Computed values

[r²SCAN+rVV10] NiTeF2 (P2/c, No. 13): Ni spin moment magnitude (with SOC) = 1.71 μ_B, total spin moment (SOC included) = 1.98 μB per formula unit
[r²SCAN] Nd2CdGe2 (P4/mbm, No. 127), neutral vacancy on the germanium sublattice (VGe), Ge-rich: energy of formation = 2.00 eV
[r²SCAN] Sr5BiNi2O10 (I4/mmm, No. 139), (103) facet, terminated by O over Sr and, on the other side, terminated by Ni over O: isotropic part of the mean tensile surface stress = 0.3 N/m
[HSE06] Cd2(SO4)(OH)2 (C2/c, No. 15), fluorine-on-oxygen substitution (FO), frac. coords [0.18, 0.13, 0.8], Wyckoff symbol 8f: E(+/-) - E_VBM = 3.92 eV, E_CBM - E(+/-) = 0.65 eV
[r²SCAN+U] Ni0.625Mg0.375MoO4 (P2/c, No. 13), substitutionally disordered alloy: mean separation between nearest-neighbor nickel and oxygen atoms = 2.06 angstrom, mean separation between nearest-neighbor magnesium and oxygen atoms = 2.08 angstrom
[r²SCAN] Mn2CrO5 (P-1, No. 2): d_NN(Mn–O) = 1.82 angstrom, d_NN(Cr–O) = 1.93 angstrom
[r²SCAN with HSE06 band edges] Sr6ZrO8 (Fm-3m, No. 225), lithium-on-strontium substitution (LiSr), Δμ at the growth limit of lowest defect ΔH_f: formation energy in the +1 charge state with the Fermi level at the valence band maximum = 1.25 eV, formation energy in the 0 charge state with the Fermi level at the valence band maximum = 1.71 eV, formation energy in the -1 charge state with the Fermi level at the valence band maximum = 2.88 eV
[HSE06] monoclinic ZrO2, vacancy–carbon defect pair (VO–CO): E(0/-) - E_VBM = 4.37 eV, E_CBM - E(0/-) = 0.84 eV, E(-/2-) - E_VBM = 4.71 eV, E_CBM - E(-/2-) = 0.50 eV
[r²SCAN+rVV10] Bi2Te2Se0.133S0.867 (R-3m), random alloy: E_f = -0.34 eV/atom
[r²SCAN] langasite-type Ca3Ga3TaSi2O14, neutral vacancy on the oxygen sublattice (VO), Wyckoff site 6g, x = 0.08, y = 0.23, z = 0.24, oxygen-rich environment: energy of formation = 5.06 eV
[HSE06] perovskite BaSnO3, (210) facet, terminated by half a plane of BaO over SnO2, from the bulk band edges: electron affinity = 3.39 eV [experiment: BaSnO3 (Pm-3m): electron affinity 3.91 eV]
[r²SCAN] CaAl2Se2S2 (Cccm, No. 66), (113) facet, terminated by CaAl2 over S: change in distance of the outermost Al atoms from the slab midplane on relaxation = -0.67 angstrom, change in distance of the outermost Ca atoms from the slab midplane on relaxation = -0.54 angstrom
[r²SCAN] MnGaGe (P4/nmm, No. 129), (100) facet, terminated by MnGaGe over MnGaGe: m_loc of the uppermost Mn sites = 3.76 μ_B
[r²SCAN] AlTaO4 (Pbcn, No. 60), neutral vacancy on the aluminum sublattice (VAl), Al-rich: energy of formation = 12.16 eV
[HSE06] C4H4BrCsN2O3 (P2_1/c, No. 14), (111) facet, terminated by H over OHBr, from the bulk band edges: electron affinity = 2.23 eV
[r²SCAN with HSE06 band edges] BN (F-43m, No. 216), silicon-on-nitrogen substitution (SiN) (remark: further charges may be stable): unpaired-spin count for q = +1 = 2, unpaired-spin count for q = 0 = 1, unpaired-spin count for q = -1 = 0.00
[r²SCAN] LaMg2Al9 (R-3m, No. 166), (0001) facet, terminated by Mg over Al: electron work function = 3.82 eV
[r²SCAN] YOF, Si migration by the vacancy mechanism, rhombohedral, on Y's site, paired with a vacancy of Y, charge -2 (remark: this method missed its lab check): migration energy within the (0 0 1) plane = 3.00 eV
[r²SCAN with HSE06 band edges] In2GeS4 (Pnma, No. 62), vacancy on the germanium sublattice (VGe), Δμ at the growth limit of lowest defect ΔH_f: formation energy in the +2 charge state with the Fermi level at the valence band maximum = 1.54 eV, formation energy in the -2 charge state with the Fermi level at the valence band maximum = 2.23 eV
[r²SCAN] La3Si6N11 (P4bm, No. 100), (111) facet, terminated by 2 N over 2 Si, from the bulk band edges: ionization energy = 5.84 eV
[r²SCAN with HSE06 band edges] Ga(IO3)3 (P6_3, No. 173), zinc-on-gallium substitution (ZnGa) (remark: further charges may be stable): unpaired-spin count for q = +3 = 0.00, unpaired-spin count for q = +2 = 1, unpaired-spin count for q = 0 = 1, unpaired-spin count for q = -1 = 0.00
[r²SCAN] YNi2B2C (I4/mmm, No. 139), (101) facet, terminated by half a plane of Y over Ni: change in distance of the outermost Y atoms from the slab midplane on relaxation = -0.21 angstrom
[r²SCAN with HSE06 band edges] LiNbO3-type ZnSnO3 (R3c, No. 161), antimony-on-tin substitution (SbSn): E(+/0) - E_VBM = 3.13 eV, E_CBM - E(+/0) = 0.01 eV
[r²SCAN] ordered zinc blende SiGe, diffusion of interstitial lithium, q=+1: three-dimensional diffusion barrier = 0.58 eV
[HSE06] Si, lithium–vacancy defect pair (Li_i–V_Si) (remark: the atom fills the vacancy): pair binding energy (E_F = E_v + E_g/2, > 0 is attractive) = 0.91 eV, pair binding energy (neutral defects, > 0 is attractive) = 1.49 eV
[r²SCAN+rVV10 with HSE06 band edges] Zn(NH3)CO3 (Pna2_1, No. 33), vacancy on the nitrogen sublattice (VN), host decomposition products as atomic reservoirs: formation energy in the +1 charge state with the Fermi level at the valence band maximum = 0.24 eV, formation energy in the 0 charge state with the Fermi level at the valence band maximum = 3.85 eV
[r²SCAN] Bi2GeO5 (Cmc2_1, No. 36), neutral vacancy on the oxygen sublattice (VO), 8b site (0.1, 0.17, 0.41), under O-rich conditions: formation energy before geometry optimization = 3.81 eV, change in net magnetic moment = 0.0 μ_B
[r²SCAN] Ba3Ge5 (Cmcm, No. 63), (110) facet, terminated by Ge over Ge and 2 Ba: change in distance of the outermost Ge atoms from the slab midplane on relaxation = 0.07 angstrom
[r²SCAN] CuAlTeS (I212121), (110) surface, ending in CuAlS2 over CuAlTe2 and, on the other side, ending in CuAlTe2 over CuAlS2: surface energy γ̄ (mean of top and bottom surfaces) = 0.39 J/m2, occupied surface-state energy referenced to the valence band top = 0.27 eV, isotropic part of the mean tensile surface stress = 0.2 N/m
[r²SCAN+rVV10] TiTe4 (P4/mcc, No. 124), (001) facet, terminated by half a plane of Te over Ti: change in distance of the outermost Te atoms from the slab midplane on relaxation = 0.26 angstrom
[r²SCAN] MgSiP1.5As0.5 (I-42d), random alloy: mean separation between nearest-neighbor magnesium and phosphorus atoms = 2.55 angstrom, mean separation between nearest-neighbor magnesium and arsenic atoms = 2.60 angstrom, mean separation between nearest-neighbor silicon and phosphorus atoms = 2.26 angstrom, mean separation between nearest-neighbor silicon and arsenic atoms = 2.34 angstrom
[r²SCAN] SrCaMo2O8 (I-4m2, No. 119), (101) facet, terminated by Ca over 2 O, from the bulk band edges: electron affinity = 2.46 eV